r²SCAN gives ordered Ba0.5Sr0.5PbO3 (No. 51) (Pmma configuration, 67% heteroatomic pairs) a heat of formation of -1.94 eV per atom.

PBE+U gives TaMn3B4O12 (No. 155) a volume of 10.5 Å3/atom.